First-principles data

Task: estimate the LDA result for ordered Co₂FeAl₀.₅Ga₀.₅ (space group No. 123) (superlattice with 1/1 periodicity).
Answer: magnetocrystalline anisotropy energy per unit volume (positive values favor an easy axis) 0.025 MJ/m³, orbital moment of the most magnetic element 0.052 μB, ν (Hill average) 0.300, isotropic aggregate V_P 6.606 km/s, speed of sound (shear waves, polycrystal) 3.529 km/s and Debye temperature Θ_D from the average sound velocity 531.2 K